Compound  Space group  System  Functional  Remark  Net magnetic moment [μB/atom]
MnHgSe2(11-20)  R-3m  8.4-Å-thick slab  PBEsol  -  0.52
PrCu2Ge2(100)  I4/mmm  4.1-Å-thick slab  PBEsol+U  -  0.42
ScHfIrCo  F-43m  -  PBEsol  doubtful: the run may have ended in a false, metastable or unconverged electronic or spin state  0.00
ScTi3  -  (001) slab, film thickness ca. 9 Å, {0001} surface in the underlying hexagonal setting, Sn substitution at the outermost Sc positions  PBEsol  -  0.02
Fe4IrAl5  P4/mmm  -  HSE06  doubtful: the run may have ended in a false, metastable or unconverged electronic or spin state  0.55
iron tetraboride (FeB4)  P6_3/mmc  -  LDA  -  0.13
YbNiC2(010)  Amm2  4.5-Å-thick slab  r2SCAN  4f moments left out  0.00
RhCoZnAl(110)  F-43m  4.1-Å-thick slab  PBEsol+SOC  -  0.32
Co3Al(110)  Fm-3m  5.9-Å-thick slab  r2SCAN  -  1.19
CrNiN2(110)  I-42d  6.1-Å-thick slab  LDA  -  0.00
Pt2Co5Al7  P2/m  -  HSE06  -  0.31
Hf2VSe6  R-3  -  HSE12s  -  0.18
TiVWFe9  R3m  -  PBEsol  -  0.53
LaCoSb2  P4/nmm  (100) surface, 4.3 Å film  PBEsol  -  0.00
Cs4RuO4(001)  I4/m  5.9-Å-thick slab  PBEsol  not the ground state  0.22
LaUAs2  P4/mmm  -  MGGAC  -  0.66
Pt2Co4NiAl7  Pm  -  r2SCAN  -  0.24
PdNiF2(11-20)  R-3m  4.3-Å-thick slab  BLYP  -  0.49
VTe3  P2_1/m  two-dimensional structure, layer count 1  optPBE-vdW  -  0.18
Rh2Ni3(001)  Immm  19.2-Å-thick slab  WC  -  0.64
Fe2Al(0001)  P-3m1  10.2-Å-thick slab  r2SCAN  -  1.70
Li3PrSb2  P-3m1  -  HSE03  -  0.35
MoGaO3  C2/c  -  LDA  not the ground state  0.33
V5Mn6Ge  Cmmm  -  r2SCAN  doubtful  0.42
Rb2NaCrF6(110)  Fm-3m  11.9-Å-thick slab  PBEsol  -  0.30
Hf2MoO6  C2/m  -  vdW-DF-C09  -  0.22
Ir3Co4(11-20)  R-3m  5.2-Å-thick slab  LDA  -  1.05
Mn5Fe2Ni3(110)  Cmmm  9.3-Å-thick slab  PBEsol  doubtful  1.76
neptunium(III) iodide (NpI3)  P6_3/m  (0001)-oriented surface, 9.1-Å-thick slab  LDA  not the ground state  1.00
MgMnP(100)  P4/nmm  9.3-Å-thick slab  PBEsol  -  0.57
FeIrGa(10-10)  P-62m  10.3-Å-thick slab  optPBE-vdW  -  0.98
double perovskite La2CoPtO6(010)  -  11.6-Å-thick slab  r2SCAN  -  0.40